Computed values

formula	symmetry	system	functional	result
pentaniobium trisilicide	P6_3/mcm, No. 193	Nb(3d) photoemission peak, reference: niobium, in space group 229	DFT (r2SCAN)	electron binding energy with the Fermi level taken as zero 202.96 eV; binding energy shift ΔEB 0.66 eV; initial-state contribution to the core-level shift 0.67 eV; BE shift due to core-hole screening 0.00 eV
Sr5Pt2Ag	I4/mcm, No. 140	Ag(3d5/2) photoemission peak	hybrid DFT (HSE06)	electron binding energy with the Fermi level taken as zero 366.39 eV
D022 titanium trialuminide	-	Al(2p3/2) photoemission peak	hybrid DFT (HSE06)	electron binding energy with the Fermi level taken as zero 72.17 eV
Zr4GaN2	Cmcm, No. 63	Zr(3d) photoemission peak, reference: zirconium, in space group 194	DFT (r2SCAN)	electron binding energy with the Fermi level taken as zero 179.14 eV; binding energy shift ΔEB 0.34 eV; initial-state contribution to the core-level shift 0.16 eV; BE shift due to core-hole screening 0.19 eV
Si3C	P-4m2, No. 115	Si(2p) photoemission peak, reference: silicon, in space group 227	DFT (r2SCAN)	electron binding energy with the Fermi level taken as zero 99.31 eV; binding energy shift ΔEB 0.52 eV; initial-state contribution to the core-level shift 0.47 eV; BE shift due to core-hole screening 0.04 eV
Y5Pt2In4	Pbam	Pt 4f core level, reference: platinum, in space group 225	DFT (r2SCAN)	electron binding energy with the Fermi level taken as zero 71.92 eV; binding energy shift ΔEB 0.85 eV; initial-state contribution to the core-level shift 0.10 eV; BE shift due to core-hole screening 0.75 eV
WC-type tantalum mononitride	-	Ta(4f) photoemission peak, reference: tantalum, in space group 229	DFT (r2SCAN)	electron binding energy with the Fermi level taken as zero 23.53 eV; binding energy shift ΔEB 1.93 eV; initial-state contribution to the core-level shift 1.41 eV; BE shift due to core-hole screening 0.53 eV
Cr2B3	Cmcm, No. 63	Cr(2p) photoemission peak, reference: chromium, in space group 229	DFT (r2SCAN)	electron binding energy with the Fermi level taken as zero 573.72 eV; binding energy shift ΔEB -0.54 eV; initial-state contribution to the core-level shift -0.11 eV; BE shift due to core-hole screening -0.43 eV
tau-Hf3Ni20B6	-	Hf(4f) photoemission peak, reference: hafnium, in space group 194	DFT (r2SCAN)	electron binding energy with the Fermi level taken as zero 14.24 eV; binding energy shift ΔEB 0.04 eV; initial-state contribution to the core-level shift -0.26 eV; BE shift due to core-hole screening 0.30 eV
CrSi2-type niobium digermanide	-	Nb(3d5/2) photoemission peak	hybrid DFT (HSE06)	electron binding energy with the Fermi level taken as zero 202.03 eV
Ca3Ni2Ga2	Pbcm, No. 57	Ni(2p) photoemission peak, reference: NiAl, in space group 221	DFT (r2SCAN)	electron binding energy with the Fermi level taken as zero 852.12 eV; binding energy shift ΔEB -0.68 eV; initial-state contribution to the core-level shift -0.57 eV; BE shift due to core-hole screening -0.10 eV
AlB2-type manganese diboride	-	B(1s) photoemission peak, reference: ZrB2, in space group 191	DFT (r2SCAN)	electron binding energy with the Fermi level taken as zero 188.09 eV; binding energy shift ΔEB 0.19 eV; initial-state contribution to the core-level shift 0.28 eV; BE shift due to core-hole screening -0.09 eV
Sc2RuIn	P4/mmm, No. 123	In(3d) photoemission peak, reference: indium, in space group 139	DFT (r2SCAN)	electron binding energy with the Fermi level taken as zero 443.61 eV; binding energy shift ΔEB -0.29 eV; initial-state contribution to the core-level shift -0.24 eV; BE shift due to core-hole screening -0.05 eV
ScMgPdGa	F-43m, No. 216	Ga(2p) photoemission peak, reference: gallium, in space group 64	DFT (r2SCAN)	electron binding energy with the Fermi level taken as zero 1115.93 eV; binding energy shift ΔEB -0.47 eV; initial-state contribution to the core-level shift -0.30 eV; BE shift due to core-hole screening -0.17 eV
Mo5Ge3	I4/mcm, No. 140	Mo(3d) photoemission peak, reference: molybdenum, in space group 229	DFT (r2SCAN)	electron binding energy with the Fermi level taken as zero 227.75 eV; binding energy shift ΔEB -0.15 eV; initial-state contribution to the core-level shift 0.09 eV; BE shift due to core-hole screening -0.23 eV
Ti7NbN8	Fm-3m, No. 225	Nb(3d5/2) photoemission peak	hybrid DFT (HSE06)	electron binding energy with the Fermi level taken as zero 202.92 eV